With r2SCAN and PBEsol+U, we obtain for monoclinic SrGaIrO5 (C2/c, No. 15) a frequency of the most intense IR-active phonon of 583 cm-1, an integrated intensity of the strongest infrared absorption band of 1661 km/mol, a total intensity of the IR-active modes of 9736 km/mol and a max. polar LO freq. of 741 cm-1. Calculations on orthorhombic BaMg2S3 (Immm, No. 71) with r²SCAN yield a frequency of the most intense IR-active phonon of 291 cm-1, an integrated intensity of the strongest infrared absorption band of 615 km/mol, a total intensity of the IR-active modes of 2720 km/mol and a max. polar LO freq. of 418 cm-1. With r2SCAN+rVV10 and r2SCAN, we obtain for trigonal Sr2CaS3 (P-3m1, No. 164) a frequency of the most intense IR-active phonon of 209 cm-1, an integrated intensity of the strongest infrared absorption band of 929 km/mol, a total intensity of the IR-active modes of 2279 km/mol and a max. polar LO freq. of 320 cm-1. With r2SCAN and HSE06, we obtain for Ag2MnSnS4 (I-4) a frequency of the most intense IR-active phonon of 274 cm-1, an integrated intensity of the strongest infrared absorption band of 546 km/mol, a total intensity of the IR-active modes of 1908 km/mol and a max. polar LO freq. of 366 cm-1. Calculations on 2H-WSe2 (P63/mmc) with r2SCAN+rVV10 and r2SCAN yield a frequency of the most intense IR-active phonon of 248 cm-1, an integrated intensity of the strongest infrared absorption band of 26.6 km/mol, a total intensity of the IR-active modes of 30.6 km/mol and a max. polar LO freq. of 309 cm-1. With r²SCAN, we obtain for orthorhombic BaLaCuO3 (Cmcm, No. 63) a frequency of the most intense IR-active phonon of 320 cm-1, an integrated intensity of the strongest infrared absorption band of 804 km/mol, a total intensity of the IR-active modes of 3710 km/mol and a max. polar LO freq. of 710 cm-1. Calculations on trigonal LaBiSnO6 (P-31c, No. 163) with r²SCAN yield a frequency of the most intense IR-active phonon of 441 cm-1, an integrated intensity of the strongest infrared absorption band of 2565 km/mol, a total intensity of the IR-active modes of 6809 km/mol and a max. polar LO freq. of 622 cm-1. With r2SCAN and HSE06, we obtain for rhombohedral CaIrF6 (R-3, No. 148) a frequency of the most intense IR-active phonon of 547 cm-1, an integrated intensity of the strongest infrared absorption band of 1023 km/mol, a total intensity of the IR-active modes of 2230 km/mol and a max. polar LO freq. of 652 cm-1.